Computed values

pre-reactive complex for the oxidative addition reaction CuI + N2H4 → Cu(NH2)2I in the gas phase, S = 0
functional: ωB97X-D3(BJ)
entropy at 298 K and 1 bar relative to the separated reactants: -135.6 J/(mol K)
total Hirshfeld charge on the first reactant's atoms: -0.22 e

intermediate in the gas-phase formation of ReHF5 and BH2F from ReF6 and BH3 via ligand exchange, multiplicity 2, with the old bond retained and the new bond formed
functional: ωB97X-D3(BJ)
entropy at 298 K and 1 bar relative to the separated reactants: -142.1 J/(mol K)
Re-B distance (additional bond between the two reactants): 2.58 Å
Re-B Mayer bond order (additional bond between the two reactants): 0.25
total Hirshfeld charge on the first reactant's atoms: -0.01 e
net spin population on the first reactant's atoms: 1.01

reactant adduct of the vapor-phase abstraction step CoH(PF3)4 + CH3 → Co(PF3)4 + CH4, doublet state
functional: ωB97X-D3(BJ)
entropy at 298 K and 1 bar relative to the separated reactants: -104.1 J/(mol K)
total Hirshfeld charge on the first reactant's atoms: 0.00 e
net spin population on the first reactant's atoms: 0.05

reactant complex of the gas-phase reaction MoCp2 + SiF(OH)(OSiH3)2 → MoH(OSiF(OSiH3)2)Cp2, triplet; second reactant: a molecular model of a silanol beside a fluoride; surface modeled: silica
functional: ωB97X-D3(BJ)
entropy at 298 K and 1 bar relative to the separated reactants: -189.0 J/(mol K)
total Hirshfeld charge on the first reactant's atoms: 0.11 e
net spin population on the first reactant's atoms: 1.96

the reactant complex of the gas-phase abstraction Ti(CH3CH(CH3)O)4 + OH → Ti(CH3CH(CH2)O)(CH3CH(CH3)O)3 + H2O, doublet
functional: ωB97X-D3(BJ)
entropy at 298 K and 1 bar relative to the separated reactants: -122.6 J/(mol K)
Ti-O distance (additional bond between the two reactants): 1.83 Å
Ti-O Mayer bond order (additional bond between the two reactants): 1.07
total Hirshfeld charge on the first reactant's atoms: 0.22 e
net spin population on the first reactant's atoms: 1.00

prereactive complex in the gas-phase abstraction reaction of O atoms with Al(C2H5)3 forming Al(C2H4)(C2H5)2 and OH, 2S+1 = 3
functional: ωB97X-D3(BJ)
entropy at 298 K and 1 bar relative to the separated reactants: -104.7 J/(mol K)
Al-O distance (additional bond between the two reactants): 1.76 Å
Al-O Mayer bond order (additional bond between the two reactants): 1.08
total Hirshfeld charge on the first reactant's atoms: 0.31 e
net spin population on the first reactant's atoms: 1.05

reactant complex of the gas-phase reaction Hf(N(CH3)2)4 + C6H5OH → Hf(OC6H5)(N(CH3)2)3 + HN(CH3)2, singlet; second reactant: a molecular model of a phenolic hydroxyl; surface modeled: an oxidised carbon mask, or a resist
functional: ωB97X-D3(BJ)
entropy at 298 K and 1 bar relative to the separated reactants: -189.0 J/(mol K)
total Hirshfeld charge on the first reactant's atoms: 0.06 e

reactant complex of the gas-phase abstraction Rh(Me-amd)(CO)2 + O → Rh(CH3NC(CH2)NCH3)(CO)2 + OH, triplet; Me-amd: N,N'-dimethylacetamidinate
functional: ωB97X-D3(BJ)
entropy at 298 K and 1 bar relative to the separated reactants: -127.6 J/(mol K)
Rh-O distance (additional bond between the two reactants): 2.10 Å
Rh-O Mayer bond order (additional bond between the two reactants): 0.81
total Hirshfeld charge on the first reactant's atoms: 0.34 e
net spin population on the first reactant's atoms: 0.75

reactant complex of the gas-phase oxidative addition Ru(cod)(CO)2 + H2O → RuH(cod)(OH)(CO)2, singlet; cod: 1,5-cyclooctadiene
functional: ωB97X-D3(BJ)
entropy at 298 K and 1 bar relative to the separated reactants: -138.0 J/(mol K)
total Hirshfeld charge on the first reactant's atoms: -0.15 e

product complex of the vapor-phase ligand redistribution Mo(CH3)3Cl2 + Al(CH3)3 → Mo(CH3)4Cl + Al(CH3)2Cl, doublet state
functional: ωB97X-D3(BJ)
entropy at 298 K and 1 bar relative to the separated reactants: -191.2 J/(mol K)
Cl-Al distance (additional bond between the two reactants): 2.27 Å
Cl-Al Mayer bond order (additional bond between the two reactants): 0.63
total Hirshfeld charge on the first reactant's atoms: 0.09 e
net spin population on the first reactant's atoms: 0.98

the reactant complex of the gas-phase protolysis GaF3 + (CH3)2NNH2 → Ga(CH3N(CH3)NH)F2 + HF, singlet
functional: ωB97X-D3(BJ)
entropy at 298 K and 1 bar relative to the separated reactants: -169.2 J/(mol K)
total Hirshfeld charge on the first reactant's atoms: -0.39 e

pre-reactive complex for the oxidative addition reaction Mo(C6H6)(CO)2 + SiH2Cl2 → Mo(SiH2Cl)(C6H6)Cl(CO)2 in the gas phase, S = 0
functional: ωB97X-D3(BJ)
entropy at 298 K and 1 bar relative to the separated reactants: -182.7 J/(mol K)
Mo-H distance (additional bond between the two reactants): 1.72 Å
Mo-H Mayer bond order (additional bond between the two reactants): 0.58
total Hirshfeld charge on the first reactant's atoms: 0.32 e

product complex of the gas-phase protolysis NbCp(CO)4 + HI → NbI(CO)4 + CpH, S = 0
functional: ωB97X-D3(BJ)
entropy at 298 K and 1 bar relative to the separated reactants: -153.9 J/(mol K)
total Hirshfeld charge on the first reactant's atoms: 0.23 e

reactant complex of the gas-phase abstraction Ir(Me-amd)(CO)2 + Cl → Ir(CH3NC(CH3)NCH2)(CO)2 + HCl, doublet; Me-amd: N,N'-dimethylacetamidinate
functional: ωB97X-D3(BJ)
entropy at 298 K and 1 bar relative to the separated reactants: -132.8 J/(mol K)
Ir-Cl distance (additional bond between the two reactants): 2.45 Å
Ir-Cl Mayer bond order (additional bond between the two reactants): 0.72
total Hirshfeld charge on the first reactant's atoms: 0.34 e
net spin population on the first reactant's atoms: 0.78

product complex for the gas-phase silylation reaction HfI4 + SiH2Cl2 → Hf(SiHCl2)I3 + HI, S = 0
functional: ωB97X-D3(BJ)
entropy at 298 K and 1 bar relative to the separated reactants: -146.4 J/(mol K)
Hf-Cl distance (additional bond between the two reactants): 2.71 Å
Hf-Cl Mayer bond order (additional bond between the two reactants): 0.41
total Hirshfeld charge on the first reactant's atoms: 0.01 e

product complex of the gas-phase ligand exchange Mo(CH2CHCH2)Cp(CO)2 + SiH2I2 → MoCpI(CO)2 + SiH2ICH2CHCH2, S = 0
functional: ωB97X-D3(BJ)
entropy at 298 K and 1 bar relative to the separated reactants: -177.6 J/(mol K)
total Hirshfeld charge on the first reactant's atoms: 0.21 e

reactant complex of the gas-phase protolysis MoH2(EtCp)2 + HCl → MoH2(EtCp)Cl + EtCpH, singlet; EtCpH: 1-ethylcyclopentadiene
functional: ωB97X-D3(BJ)
entropy at 298 K and 1 bar relative to the separated reactants: -137.0 J/(mol K)
total Hirshfeld charge on the first reactant's atoms: 0.09 e

intermediate in the insertion reaction NiCl2 + SiF2 → Ni(SiClF2)Cl in the gas phase, spin triplet, original bonds retained alongside the new ones
functional: ωB97X-D3(BJ)
entropy at 298 K and 1 bar relative to the separated reactants: -132.5 J/(mol K)
total Hirshfeld charge on the first reactant's atoms: -0.05 e
net spin population on the first reactant's atoms: 1.75

reactant complex of the gas-phase protolysis Rh(hfac)(CO)2 + (CH3)3CNH2 → Rh((CH3)3CNH)(CO)2 + Hhfac, singlet; Hhfac: hexafluoroacetylacetone (enol), hfac: hexafluoroacetylacetonate
functional: ωB97X-D3(BJ)
entropy at 298 K and 1 bar relative to the separated reactants: -177.9 J/(mol K)
total Hirshfeld charge on the first reactant's atoms: -0.22 e

post-reaction complex of the gas-phase protolysis NbHF4 + H2 → NbH2F3 + HF, S = 0
functional: ωB97X-D3(BJ)
entropy at 298 K and 1 bar relative to the separated reactants: -90.5 J/(mol K)
total Hirshfeld charge on the first reactant's atoms: -0.12 e

intermediate of the gas-phase ligand exchange Co(Me-amd)2 + Al(CH3)3 → Co(Me-amd)(CH3) + Al(Me-amd)(CH3)2, quartet, with both the old and the new bonds; Me-amd: N,N'-dimethylacetamidinate
functional: ωB97X-D3(BJ)
entropy at 298 K and 1 bar relative to the separated reactants: -202.5 J/(mol K)
Co-Al distance (additional bond between the two reactants): 2.53 Å
Co-Al Mayer bond order (additional bond between the two reactants): 0.22
Co-C distance (additional bond between the two reactants): 2.48 Å
Co-C Mayer bond order (additional bond between the two reactants): 0.22
total Hirshfeld charge on the first reactant's atoms: 0.10 e

reactant complex of the gas-phase protolysis TaH3Cp2 + HI → TaH3CpI + CpH, S = 0
functional: ωB97X-D3(BJ)
entropy at 298 K and 1 bar relative to the separated reactants: -136.7 J/(mol K)
total Hirshfeld charge on the first reactant's atoms: 0.10 e

intermediate minimum on the potential energy surface for the gas-phase oxidative addition Ru(CH2CHCHCH2)(CO)2 + CH4 → RuH(CH2CHCHCH2)(CH3)(CO)2, singlet state, old and new bonds both present
functional: ωB97X-D3(BJ)
entropy at 298 K and 1 bar relative to the separated reactants: -123.7 J/(mol K)
total Hirshfeld charge on the first reactant's atoms: -0.05 e

an intermediate of the gas-phase protolysis MoO(NH2)2Cl2 + NH3 → MoO(NH2)3Cl + HCl, singlet, whose only reacting bonds are the old H-N and the new Mo-N
functional: ωB97X-D3(BJ)
entropy at 298 K and 1 bar relative to the separated reactants: -147.5 J/(mol K)
total Hirshfeld charge on the first reactant's atoms: -0.13 e

intermediate of the gas-phase ligand exchange MoCp2Cl2 + Al(CH3)3 → Mo(CH3)Cp2Cl + Al(CH3)2Cl, singlet, whose only reacting bonds are the old Al-C and the new Al-Cl, off the path
functional: ωB97X-D3(BJ)
remark: spin-contaminated
entropy at 298 K and 1 bar relative to the separated reactants: -174.3 J/(mol K)
total Hirshfeld charge on the first reactant's atoms: 0.45 e
magnitude of the net spin population on the first reactant's atoms: 0.00

reactant complex of the gas-phase protolysis Rh(cod)Cp + HBr → Rh(cod)Br + CpH, singlet; cod: 1,5-cyclooctadiene
functional: ωB97X-D3(BJ)
entropy at 298 K and 1 bar relative to the separated reactants: -143.1 J/(mol K)
total Hirshfeld charge on the first reactant's atoms: 0.04 e

product complex of the gas-phase silylation Ni(CH2CHCH2)Cp + Si2Cl6 → Ni(SiCl3)Cp + SiCl3CH2CHCH2, S = 0
functional: ωB97X-D3(BJ)
entropy at 298 K and 1 bar relative to the separated reactants: -196.2 J/(mol K)
total Hirshfeld charge on the first reactant's atoms: 0.09 e

reactant complex of the gas-phase reaction MoH2Cp2 + HOSiH2OSiH2OH → MoH(OSiH2OSiH2OH)Cp2 + H2, singlet; path: direct proton transfer from the second OH; second reactant: a molecular model of a pair of neighbouring silanols; surface modeled: silica
functional: ωB97X-D3(BJ)
entropy at 298 K and 1 bar relative to the separated reactants: -185.4 J/(mol K)
total Hirshfeld charge on the first reactant's atoms: 0.20 e

the reactant complex of the gas-phase protolysis Ti(N(CH3)2)2Cl2 + CH3OH → Ti(N(CH3)2)(CH3O)Cl2 + HN(CH3)2, singlet
functional: ωB97X-D3(BJ)
entropy at 298 K and 1 bar relative to the separated reactants: -168.1 J/(mol K)
total Hirshfeld charge on the first reactant's atoms: -0.17 e

pre-reactive complex of the gas-phase protonolysis reaction CoCl2 + (CH3)3CNH2 -> Co((CH3)3CNH)Cl + HCl, total spin 3/2
functional: ωB97X-D3(BJ)
entropy at 298 K and 1 bar relative to the separated reactants: -142.3 J/(mol K)
total Hirshfeld charge on the first reactant's atoms: -0.32 e
net spin population on the first reactant's atoms: 2.92

post-reaction complex of the gas-phase protolysis Pt(OH)F5 + H2O → Pt(OH)2F4 + HF, 2S+1 = 3
functional: ωB97X-D3(BJ)
entropy at 298 K and 1 bar relative to the separated reactants: -137.3 J/(mol K)
F-H distance (shorter additional bond between the two reactants): 1.53 Å
F-H Mayer bond order (shorter additional bond between the two reactants): 0.14
F-H distance (longer additional bond between the two reactants): 1.57 Å
F-H Mayer bond order (longer additional bond between the two reactants): 0.14
total Hirshfeld charge on the first reactant's atoms: -0.31 e

the product complex of the gas-phase protolysis Hf(N(CH3)2)3Cp + HI → Hf(N(CH3)2)2CpI + HN(CH3)2, singlet
functional: ωB97X-D3(BJ)
entropy at 298 K and 1 bar relative to the separated reactants: -180.5 J/(mol K)
total Hirshfeld charge on the first reactant's atoms: 0.16 e